Computed values

Calculations on the reaction OH* → H* + O* on Si-terminated NbSi2(10-12) with harmonic transition-state theory on RPBE//rev-vdW-DF2 (remark: the surface itself rearranges) yield a log10 of the reverse rate constant in s⁻¹ at 300 °C, per site at unit coverages of 1.2. Calculations on the gas-phase reaction Ru(tmm)(CO)2 + Si(OH)(CH3)(OSiH3)2 → RuH(OSi(CH3)(OSiH3)2)(tmm)(CO)2 (second reactant: a molecular model of a silanol beside a methyl; surface modeled: a low-k organosilicate; tmm: trimethylenemethane) with PW6B95-D3(BJ)//ωB97X-D3(BJ) (remark: not checked against measurements) yield a Δ‡H at 298 K (triplet PES, referenced to separated reactants) of 231.1 kJ/mol. Calculations on Ge–H bond cleavage by F⁻ in the germanium cluster model GeH(GeH3)2–H in aqueous solution (microsolvated by 4 additional H2O, c(etchant) = 1 mol/L, direct path without an adduct) with r2SCAN-D4/SMD//B3LYP-D4 (remark: this method missed its lab check; ωB97M-V's barriers for Ge and SiGe are far above those from measured etch rates) yield a Gibbs energy of activation at 25 °C taken as the largest increase from the reactants or any preceding minimum of 151.3 kJ/mol and a common logarithm of the transition-state theory (TST) rate per bond per second in 1 molar etchant at 25 °C of -13.7. With RPBE, we obtain for Co(0001) with Mo in a quarter of its top layer (remark: the added element's arrangement is assumed) a mean d-band energy of surface-layer Co relative to the Fermi energy of -1.35 eV and a mean d-band energy of surface-layer Mo relative to the Fermi energy of -0.69 eV.